Calculated properties

wurtzite AlN (P63mc), Hf on Al's site next to Y on Al's site, charge -1, spin 1, about Cs symmetry, nucleus: N with 2 Al at 1.80 Å, 1 Hf at 2.12 Å and 1 Y at 2.20 Å, 2.12 Å from the atom with the most spin | r²SCAN on HSE06 geometries | ¹⁴N NQCC -0.98 MHz | atomic spin population (Voronoi partitioning) 0.119 electrons